Q: What does r2SCAN+rVV10 give for the reaction O-[C3H9Si]* + AlH3(NMe3) → O-AlH2(NMe3)* + [C3H9Si]H (AlH3(NMe3) = trihydrido(trimethylamine)aluminium) at a full inhibitor layer of (dimethylamino)trimethylsilane (bound by SiMe3(NMe2) + H* → SiC3H9* + C2H7N; 2.8 per nm²) on amorphous SiO₂ with 4.1 OH/nm² (1.45 nm² of surface per supercell) (remark: one patch of a glass that a learned potential made; the slab has a lower form)?
A: The reacting Si···H separation at the transition state is 1.72 Å, the reacting Al···O separation at the transition state is 1.98 Å, the reacting Si···O separation at the transition state is 1.94 Å and the reacting Al···H separation at the transition state is 1.67 Å.

Q: What does RPBE//r2SCAN+rVV10 give for the reaction C2H5O* → C2H4 + OH* at a full inhibitor layer of ethanol (bound by EtOH → C2H5O* + H*; 5.1 per nm²) on clean TiSi₂(001) with the C54 structure (1.57 nm² of surface per supercell) (remark: r2SCAN+rVV10 missed its lab check on layers' densities and losses; the slab has a lower form)?
A: The reaction energy excluding product desorption is 1.14 eV, the E_rxn, separated final state is 0.72 eV and the energy of desorption of the volatile product is -0.42 eV.

Task: estimate the rev-vdW-DF2//r2SCAN+rVV10 result for the reaction MoCl5 → MoCl4* + Cl* at a full inhibitor layer of octylphosphonic acid (bound by OctPO3H2 → PC8H18O3* + ½ H2; 5.9 per nm²) on bare Mo(110) (1.54 nm² cell) (remark: not checked against measurements; from a constrained structure, not a true saddle; the adsorbed precursor is ionized, so this holds only at about one per cell).
Answer: activation energy Ea referenced to the adsorbed state 8.41 eV

Q: What does transition-state theory on ωB97M-V//r2SCAN+rVV10 give for HfCl4 adsorbed on a full inhibitor layer of pivalic acid (bound by tBuCOOH + OH* → C5H9O2* + H2O; 3.3 per nm²) on amorphous HfO₂ with 6.7 OH/nm² (surface cell area 1.19 nm², p = 10 Pa) (remark: not checked against measurements; it binds more strongly between the inhibitors; one patch of a glass that a learned potential made; rates may be too high at low temperature; with estimated vibrations)?
A: The log10 of the fractional coverage of physisorbed or chemisorbed intact molecules in equilibrium with the gas at 250 °C, not counting reactions is -8.3.

Task: estimate the transition-state theory on optB88-vdW//r2SCAN+rVV10 result for the reaction [C6H6O3P]* + Ru(tmm)(CO)3 → [C6H6O3P]Ru(tmm)(CO)2* + CO (Ru(tmm)(CO)3 = tricarbonyl(trimethylenemethane)ruthenium) at a full inhibitor layer of phenylphosphonic acid (bound by PhPO3H2 → PC6H6O3* + ½ H2; 4.5 per nm²), less one molecule per cell, on bare (100) face of TiN (surface cell area 1.78 nm², p = 10 Pa) (remark: not checked against measurements; a higher saddle may lie on the way; with estimated vibrations).
Answer: log10 of the first-order rate constant for reaction of the adsorbed species, in s⁻¹, at 250 °C -15.9

Task: estimate the transition-state theory on optB88-vdW//r2SCAN+rVV10 result for the reaction [C4H8O3P]H* + RuO4 → [C4H8O3P]ORuO2(OH)* at a full inhibitor layer of butylphosphonic acid (bound by BuPO3H2 → PC4H10O3* + ½ H2; 5.7 per nm²) on Ru(0001) (clean surface) (surface cell area 1.57 nm², p = 10 Pa) (remark: not checked against measurements; each molecule is taken to wait as the bound ion; the adsorbed precursor is ionized, so this holds only at about one per cell; the reference layer relaxed to a lower form; with estimated vibrations).
Answer: log10(r_net / s⁻¹) per site at 350 °C, competing reactions neglected -2.6

Task: estimate the optB88-vdW//r2SCAN+rVV10 result for the reaction HfCp2Cl2 → Hf(C5H5)Cl2* + C5H5* (HfCp2Cl2 = dichlorobis(cyclopentadienyl)hafnium) on clean c-TaN(100), distorted (1.54 nm² of surface per supercell) (remark: r2SCAN+rVV10 missed its lab check on barriers; a higher saddle may lie on the way; a structure isn't fully relaxed; its electronic state is in doubt; the ideal slab's distortion is peculiar to this cell; the saddle covers only part of the step).
Answer: activation energy Ea referenced to the adsorbed state 0.44 eV and transition-state energy referenced to the reactants at infinite separation -1.99 eV

Q: What does transition-state theory on rev-vdW-DF2//r2SCAN+rVV10 give for the reaction [C4H9S]* + Si(NCO)4 → NCO* + [C4H9S]Si(NCO)3 at a full inhibitor layer of butanethiol (bound by BuSH → C4H9S* + ½ H2; 6.1 per nm²) on Cu(111) (clean surface) (surface cell area 1.48 nm², p = 10 Pa) (remark: not checked against measurements; a surface atom is drawn up, over an unknown barrier; an inhibitor lifts off the surface, over an unknown barrier; from a constrained structure, not a true saddle; with estimated vibrations)?
A: The Arrhenius activation energy of the reaction from the adsorbed state at 250 °C is 4.20 eV, the log10 of the first-order rate constant for reaction of the adsorbed species, in s⁻¹, at 250 °C is -28.7 and the log10 of the reactive uptake coefficient at 250 °C is -44.0.

Q: What does transition-state theory on optB88-vdW//r2SCAN+rVV10 give for MoO2Cl2 adsorbed on a full inhibitor layer of butanethiol (bound by BuSH + OH* → C4H9S* + H2O; 5.5 per nm²), less one molecule per cell, on hydroxylated (0001) face of hexagonal wurtzite ZnO with OH in bridging positions at 5.6 groups per nm² (1.44 nm² of surface per supercell) (remark: not checked against measurements; it binds more strongly between the inhibitors; rates may be too high at low temperature; the polar slab has an unscreened field; with estimated vibrations)?
A: The log10 of the molecular desorption rate constant in s⁻¹ at 250 °C is 13.0.

Task: estimate the transition-state theory on optB88-vdW//r2SCAN+rVV10 result for the reaction Ge-H* + SiCl4 → Ge-SiCl3* + HCl on H-terminated Si₀.₅Ge₀.₅(100)-(2×1) (one H per dimer atom) (surface cell area 1.22 nm², p = 10 Pa) (remark: r2SCAN+rVV10 missed its lab check on sticking probabilities; one random arrangement of the alloy; other bonds change too; with estimated vibrations).
Answer: log10 of the first-order rate constant for reaction of the adsorbed species, in s⁻¹, at 250 °C -3.5

Task: estimate the transition-state theory on HSE06-D3(BJ)//r2SCAN+rVV10 result for H2 adsorbed on β-Si3N4(0001) with 6.0 OH and 6.0 NH per nm², carrying the product of O-H* + Ru(EtCp)(dmpd) → O-Ru(EtCp)* + Hdmpd (surface cell area 1.50 nm², p = 10 Pa) (remark: not checked against measurements; includes a rearrangement of the surface; the reference surface relaxed to a lower form; the slab has a lower form).
Answer: log10 of the fractional coverage of physisorbed or chemisorbed intact molecules in equilibrium with the gas at 250 °C, not counting reactions -5.2

Task: estimate the r2SCAN+rVV10 result for MoO2Cl2 adsorbed on a full inhibitor layer of (dimethylamino)trimethylsilane (bound by SiMe3(NMe2) → SiC3H9* + C2H6N*; 1.2 per nm²) on W(110)-(2×1)-O (0.5 ML, threefold hollow sites) (1.70 nm² of surface per supercell).
Answer: d_min(Cl_molecule–W_surface) 2.68 Å, d_min(O_molecule–W_surface) 2.05 Å, height of the precursor Mo atom above the topmost heavy atom of the undisturbed layer -1.2 Å and net QTAIM (Bader) charge of the adsorbed species -1.12 e